## Sc4Cu2In5 (P2/m)
r²SCAN results
K0: 76 GPa

## Rb2Li14Sn3O14 (Immm, no. 71)
r2SCAN + spin-orbit coupling results
hole-band spin splitting: 0.00 meV
spin-splitting coefficient αVB: 0.00 eV Å
spin-splitting energy ΔE (CB): 0.00 meV
linear spin-splitting coefficient of the conduction band: 0.00 eV Å

## Mn2ZrGe4O12 (P4/nbm, no. 125)
r2SCAN+U shifted to the HSE06 gap results
long-wavelength limit of the optical refractive index n∞: 1.86
high-frequency dielectric constant: 3.46
refractive index at 589 nm: 1.89
birefringence in the long-wavelength limit: 0.006
Δn(589 nm): 0.006
νd: 39

## Sr5Ti4MoO15 (Cmmm, no. 65)
r2SCAN+U results
shortest Ti–O distance: 1.94 Å
shortest Mo–O distance: 1.96 Å
shortest Sr–O distance: 2.71 Å

## Sr3PdIn3 (C2/m)
r²SCAN results
Sr 4d PDOS at EF (states/eV/Sr atom): 0.44
Pd 4d PDOS at EF (states/eV/Pd atom): 0.18
In 5s PDOS at EF (states/eV/In atom): 0.038
In 5p PDOS at EF (states/eV/In atom): 0.66

## Ba2Pd2Au (C2/m)
r²SCAN results
average partial charge on barium by Bader partitioning: 1.26 e
average partial charge on palladium by Bader partitioning: -0.85 e
average partial charge on gold by Bader partitioning: -0.82 e

## Sc4CoPd3 (P4/mmm, no. 123)
r²SCAN results
shear modulus G: 45.0 GPa
E: 119 GPa
Poisson coefficient: 0.33
ρ: 6.68 g/cm3
bulk modulus (K): 115 GPa
Ranganathan–Ostoja-Starzewski anisotropy index: 0.07

## C4H14MgN2O10P2 (P2_1, no. 4)
r2SCAN+rVV10 shifted to the HSE06 gap results
refractive index n along [100] at λ = 589 nm: 1.55
refractive index for 589 nm light polarised parallel to the b-axis: 1.60
RI at 589 nm (along c): 1.66

## LaRh2Cu4 (I4/mmm, no. 139)
r2SCAN + spin-orbit coupling results
magnetocrystalline anisotropy coefficient: -4.90 MJ/m³
magnetic anisotropy energy (MAE): -1.6 meV per magnetic atom
spin magnetization: 0.14 T

## Ca3Mg2Al (Cmmm, no. 65)
r²SCAN results
number of electrons in occupied 3p states per Al atom: 3.4
barycentre of the filled part of the Al 3p band referenced to the Fermi energy: -1.24 eV

## SmZn2Al2 (I4/mmm, no. 139)
r²SCAN results
formation energy per atom: -0.50 eV atom⁻¹

## La3OsO7 (Cmcm, no. 63)
r²SCAN results
K0: 128 GPa

## CaAg2SnS4 (I222, no. 23)
HSE06 results
theoretical minimum direct energy gap: 2.06 eV
theoretical Eg (with SOC): 1.25 eV
theoretical spin-orbit-corrected direct band-gap energy: 2.06 eV

## Tl3AsCl6 (P2_1/c, no. 14)
r2SCAN+rVV10 results
number of electrons in occupied 6s states per Tl atom: 1.9
band center ε_6s − E_VBM of occupied Tl states: -3.76 eV
number of electrons in occupied 6p states per Tl atom: 0.8
number of electrons in occupied 4s states per As atom: 2.0
band center ε_4s − E_VBM of occupied As states: -9.71 eV
number of electrons in occupied 4p states per As atom: 2.2

## Sc6C2PS3 (C2/m, no. 12)
r²SCAN results
number of electrons in occupied 3d states per Sc atom: 1.8
number of electrons in occupied 2p states per C atom: 3.5
barycentre of the filled part of the C 2p band referenced to the Fermi energy: -2.33 eV
number of electrons in occupied 3p states per P atom: 4.1
barycentre of the filled part of the P 3p band referenced to the Fermi energy: -3.28 eV
number of electrons in occupied 3p states per S atom: 4.8

## K5TcO4Cl2 (Amm2, no. 38)
r²SCAN results
number of electrons in occupied 3p states per K atom: 6.0
band center ε_3p − E_VBM of occupied K states: -14.72 eV
number of electrons in occupied 4d states per Tc atom: 4.7
band center ε_4d − E_VBM of occupied Tc states: -4.99 eV
number of electrons in occupied 2p states per O atom: 5.0
band center ε_2p − E_VBM of occupied O states: -4.24 eV